We ran r²SCAN+rVV10 on the reaction [C2H3O2]* + Mo(NMe2)4 → NMe2* + [C2H3O2]Mo(NMe2)3 (Mo(NMe2)4 = tetrakis(dimethylamido)molybdenum) at a full inhibitor layer of acetic acid (bound by AcOH + OH* → C2H3O2* + H2O; 3.4 per nm²) on OH-terminated amorphous SiO2 (4.1 OH nm⁻²) (slab cell with a surface area of 1.45 nm²) (remark: not checked against measurements; one patch of a glass that a learned potential made; the slab has a lower form) and found that its reaction energy to the adsorbed products, relative to the separated reactants is -0.87 eV and its overall reaction energy, separated reactants to separated products is 0.03 eV.
When the dissociation of MoO(HCl)(NH)Cl3* into MoO(NH)Cl3* and HCl* on Mo/N-terminated β-Mo2N(001) is calculated with rev-vdW-DF2 (remark: this method puts whole depositions too far uphill), the ΔE of reaction with adsorbates at infinite separation is -1.42 eV.
When the reaction cyclo[CCCH2CH2CCHCH2CH]* + O* → cyclo[CCCH2CH2CCCH2CH]* + OH* on Ir(111) is calculated with RPBE//rev-vdW-DF2 (remark: not checked against measurements), the ΔE of reaction with adsorbates at infinite separation is 0.16 eV.
We ran r²SCAN+rVV10//rev-vdW-DF2 on the decomposition of the AlCl adsorbate to Al and Cl adatoms on molybdenum (111) (remark: this method puts whole depositions too far uphill) and found that its ΔE of reaction with adsorbates at infinite separation is -0.46 eV.
We ran optB88-vdW//rev-vdW-DF2 on RhCl(CO)2* + AlH2* → Rh(CO)2* + AlH2Cl* on Rh(111) (remark: this method puts whole depositions too far uphill; a bond is so stretched that an adsorbate may be little more than its pieces) and found that its ΔE of reaction with adsorbates at infinite separation is -0.78 eV.
When the loss of one H atom from adsorbed SiH3N(CH3)2 to the Ni/Si-terminated NiSi(111) surface, leaving SiH2N(CH3)2* and H* is calculated with optB88-vdW//rev-vdW-DF2 (remark: not checked against measurements), the ΔE of reaction with adsorbates at infinite separation is -1.07 eV.
We ran rev-vdW-DF2 on the loss of one H atom from adsorbed CH3CH(CH3)NC(CH3)NC(CH2)CH3 to the Co/Si-terminated CoSi(100) surface, leaving CH3CH(CH3)NC(CH3)NC(CH)CH3* and H* (remark: not checked against measurements) and found that its ΔE of reaction with adsorbates at infinite separation is 1.05 eV.
When SiI2* → SiI* + I* on Cu(111) is calculated with r²SCAN+rVV10//rev-vdW-DF2 (remark: not checked against measurements), the ΔE of reaction with adsorbates at infinite separation is -0.65 eV.
We ran rev-vdW-DF2 on AlH3F(ads) → AlH2F(ads) + H(ads) on Al-terminated Al3Ta(110) (remark: this method puts whole depositions too far uphill) and found that its ΔE of reaction with adsorbates at infinite separation is 0.07 eV.
We ran optB88-vdW//rev-vdW-DF2 on the elementary step SiBr2Cl* → SiBr2* + Cl* on Si-terminated MoSi2(10-11) (hexagonal phase) (remark: not checked against measurements; the surface itself rearranges) and found that its ΔE of reaction with adsorbates at infinite separation is -0.82 eV.
We ran ωB97M-V//r²SCAN+rVV10 on the reaction [C4H9O]* + Ru(tmm)(CO)3 → [C4H9O]Ru(tmm)(CO)2* + CO (Ru(tmm)(CO)3 = tricarbonyl(trimethylenemethane)ruthenium) at a full inhibitor layer of butanal (bound by butanal + H* → C4H9O*; 3.0 per nm²), less one molecule per cell, on hydroxylated monoclinic ZrO2(-111) with 4.5 bridging OH nm⁻² (slab cell with a surface area of 1.33 nm²) (remark: not checked against measurements; the separated products may be too high) and found that its overall reaction energy, separated reactants to separated products is 0.87 eV.
When the reaction TiCpCl3* → Ti(cyclo[CCHCHCHCH])Cl3* + H* on Al-terminated γ-TiAl(110) is calculated with optB88-vdW//rev-vdW-DF2 (remark: this method puts whole depositions too far uphill), the ΔE of reaction with adsorbates at infinite separation is -0.73 eV.
When CNH(ads) → CN(ads) + H(ads) on Si-terminated Mo5Si3(110) is calculated with r²SCAN+rVV10//rev-vdW-DF2 (remark: not checked against measurements), the ΔE of reaction with adsorbates at infinite separation is -0.44 eV.
When the reaction Ru(tmm)(CO)3 → Ru(tmm)(CO)2* + CO* (Ru(tmm)(CO)3 = tricarbonyl(trimethylenemethane)ruthenium) at a full inhibitor layer of trimethoxy(propyl)silane (bound by Si(nPr)(OMe)3 → SiC5H13O2* + CH3O*; 1.3 per nm²) on bare C54-TiSi2(001) (1.57 nm² cell) is calculated with r²SCAN+rVV10 (remark: not checked against measurements; the inhibitors move aside, over an unknown barrier; the slab has a lower form), the reaction energy to the adsorbed products, relative to the separated reactants is -1.36 eV.
When the etch step (*Si)GeF3 + *Si-F → *Si + *Si + GeF4(g) (GeF4 leaving, with a neighbour's F; once the site has reacted with 2 F2) on Si0.5Ge0.5(100)-(2×1) with one F per dimer atom (one Ge at the site coordinated before the step to F at 1.70, 1.74 and 1.75 Å and Si at 2.38 Å, 1.22 nm² simulation cell) is calculated with HSE06-D3(BJ)//r²SCAN+rVV10 (remark: r2SCAN+rVV10 missed its lab check on desorption; one random arrangement of the alloy; other bonds change too), the ΔE_r for forming the separated products is 2.42 eV and the ΔE_des of the gaseous product is 0.46 eV.
When the reaction MoO2Cl2 → MoO2Cl* + Cl* at a full inhibitor layer of butanethiol (bound by BuSH → C4H9* + S* + ½ H2; 2.7 per nm²) on clean W(110) (slab cell with a surface area of 1.48 nm²) is calculated with r²SCAN+rVV10 (remark: not checked against measurements; the inhibitors move aside, over an unknown barrier), the reaction energy to the adsorbed products, relative to the separated reactants is -2.33 eV.
When the ligand transfer F* + Hhfac → hfac* + HF, which hands hfac to the added Hf atom (originally bonded to 6 F) on HfF4 (100) with one HfF4 unit added (A = 1.52 nm² per surface cell) is calculated with RPBE//r²SCAN+rVV10 (remark: not checked against measurements; the product has a lower form), the overall reaction energy, separated reactants to separated products is 1.04 eV and the ΔE_des of the gaseous product is -0.16 eV.
When CH3CHC* → CH2CHC* + H* on Co(0001) is calculated with r²SCAN+rVV10//rev-vdW-DF2 (remark: not checked against measurements), the ΔE of reaction with adsorbates at infinite separation is -0.16 eV.
When the reaction C6H6* + O* → cyclo[CCHCHCHCHCH]* + OH* on Ru(0001) is calculated with rev-vdW-DF2 (remark: not checked against measurements), the ΔE of reaction with adsorbates at infinite separation is 1.02 eV.
When IrCl2* dissociation to IrCl* + Cl* on Si-terminated IrSi(011) (cell axes ordered b < a < c) is calculated with r²SCAN+rVV10//rev-vdW-DF2 (remark: this method puts whole depositions too far uphill), the ΔE of reaction with adsorbates at infinite separation is -0.59 eV.
When the reaction Ir(CH2CHCH2)2* → Ir(CH2CHCH2)* + CH2CHCH2* on Al/Ir-terminated IrAl(110) is calculated with rev-vdW-DF2 (remark: this method puts whole depositions too far uphill; a bond is so stretched that an adsorbate may be little more than its pieces), the ΔE of reaction with adsorbates at infinite separation is -0.33 eV.
When the reaction O-H* + MoCl5 → O-MoCl4* + HCl at a full inhibitor layer of butylphosphonic acid (bound by BuPO3H2 + OH* → PC4H10O3* + H2O; 3.3 per nm²), less one molecule per cell, on OH-terminated amorphous HfO2 (6.7 OH nm⁻²) (slab cell with a surface area of 1.19 nm²) is calculated with r²SCAN+rVV10 (remark: not checked against measurements; a product has no bond to the surface, and might desorb; one patch of a glass that a learned potential made), the reaction energy to the adsorbed products, relative to the separated reactants is -1.60 eV.
When the reaction NH* → H* + N* on Si-terminated Mo3Si(110) is calculated with r²SCAN+rVV10//rev-vdW-DF2 (remark: not checked against measurements), the ΔE of reaction with adsorbates at infinite separation is 0.81 eV.
We ran optB88-vdW//rev-vdW-DF2 on COOH* → CO* + OH* on Ni-terminated δ-Ni2Si(100) (lattice parameters b < a < c) (remark: not checked against measurements) and found that its ΔE of reaction with adsorbates at infinite separation is -1.02 eV.